DFT-HSE06 run on CPb2Si [#160], at a pressure of 0.5 GPa finished: calculated band-gap energy = 0.0 eV